DFT results

- BaYBO6C [No. 11]: PBE ΔE_f -2.68 eV atom⁻¹
- B3AsO6 [No. 34]: r2SCAN ΔE_f -2.10 eV atom⁻¹